Nb on Si's site in 4H-SiC (P63mc) (4H polytype, charge -1, spin 1, on the quasi-cubic site of Si, about C3v symmetry, nucleus: Si with 4 C at 1.88 to 1.90 Å, 4.52 Å from the atom with the most spin, mean of 3 alike) was studied in HSE (remark: the isotropic part lacks core polarization), where its isotropic ²⁹Si hyperfine coupling a equals -2.69 MHz and its axial ²⁹Si hyperfine coupling b (A∥ = a + 2b) equals -0.12 MHz.
The (Sn_Si + Ni_i) complex in silicon (charge +1, spin 1/2, about Cs symmetry, nucleus: Si with 4 Si at 2.36 Å, 5.9 Å from the atom with the most spin, mean of 2 alike) was studied in r2SCAN on HSE06 geometries (remark: sensitive to the k-mesh; the isotropic part lacks core polarization), where its isotropic ²⁹Si hyperfine coupling a equals -6.12 MHz and its axial ²⁹Si hyperfine coupling b (A∥ = a + 2b) equals -2.48 MHz.
Within DD-PBE0 on HSE06 geometries, Hg_Si in beta-silicon nitride (charge -3, spin 1/2, about Cs symmetry, nucleus: Si with 4 N at 1.65 to 1.77 Å, 2.9 Å from the atom with the most spin, mean of 2 alike) (remark: this charge is never the stable one; the isotropic part lacks core polarization) is found to have an isotropic ²⁹Si hyperfine coupling a of 4.65 MHz and an axial ²⁹Si hyperfine coupling b (A∥ = a + 2b) of -0.51 MHz.